Task: estimate the HISS result for magnesium replacing hafnium (Mg_Hf) in m-HfO2 (net spin 2 μB at charge +2 and 1 μB at charge +1) (remark: the same atoms are lower as another defect; the host also self-traps holes; from an extrapolated curve; such barriers missed their lab check, and real ones can be far lower).
Answer: activation barrier for capture of a hole at charge +1, Marcus model 0.10 eV